Calculated properties

zircon-type HfSiO$_{4}$, Al incorporated on the Si sublattice (Al$_\text{Si}$) / hybrid DFT (HSE06) / shortest Al–O bond length, q = +1 1.68 Å / magnitude of the Al displacement from its lattice site for defect charge +1 0.21 Å